| Crystal | Method | Remark | Result |
|---|---|---|---|
| one Ru adatom on Ru(0001) with substitutional In at x = 0.25 in the first atomic layer | RPBE | not checked against measurements; the added element's arrangement is assumed | hopping diffusion barrier E_hop along the lowest-barrier direction 1.291 eV |
| a single Ru adatom on W(110), with half a layer of O in threefold hollows (2×1) | RPBE | the same calculation in r2SCAN+rVV10 missed its lab check on barriers; the search for paths was incomplete; the adatom is metastable, as it's lower once it enters or rearranges the surface | hopping diffusion barrier E_hop along the lowest-barrier direction 1.015 eV; adatom migration barrier for hopping in the second most favorable direction 1.159 eV |
| a single Mo adatom on Cu(100) under 1.5% of biaxial tension | r2SCAN+rVV10 | not checked against measurements | hopping diffusion barrier E_hop along the lowest-barrier direction 0.457 eV; Ea for exchange with a surface atom 0.774 eV |
| a single Cu adatom on two layers of pseudomorphic Ta on Mo(110) | r2SCAN+rVV10 | not checked against measurements; the added element's arrangement is assumed | hopping diffusion barrier E_hop along the lowest-barrier direction 0.298 eV |
| single copper adatom on the (110) surface of tantalum whose outermost layer is 25 at.% copper | DFT (PBEsol) | not checked against measurements; the added element's arrangement is assumed | hopping diffusion barrier E_hop along the lowest-barrier direction 0.530 eV |